{"formula": "Zr₆Zn₅Al", "sg": "Immm", "xc": "r²SCAN", "interband contribution to ε2 at 0.5 eV": 30, "interband contribution to ε2 at 0.75 eV": 31, "interband contribution to ε2 at 1 eV": 25, "interband contribution to ε2 at 1.25 eV": 23, "interband contribution to ε2 at 1.5 eV": 23, "interband contribution to ε2 at 2 eV": 30}
{"formula": "La3Rh3Ga", "sg": "Cmcm", "xc": "r²SCAN", "interband contribution to ε2 at 0.5 eV": 100, "interband contribution to ε2 at 0.75 eV": 55, "interband contribution to ε2 at 1 eV": 37, "interband contribution to ε2 at 1.25 eV": 26, "interband contribution to ε2 at 1.5 eV": 20, "interband contribution to ε2 at 2 eV": 19}
{"formula": "Ti₃TaAl₂C₂", "sg": "P3m1", "xc": "r²SCAN", "interband contribution to ε2 at 3 eV": 17, "interband contribution to ε2 at 5 eV": 13}
{"formula": "Mg₇Rh₃", "sg": "C2/m", "xc": "r²SCAN", "interband contribution to ε2 at 3 eV": 12, "interband contribution to ε2 at 5 eV": 3.9}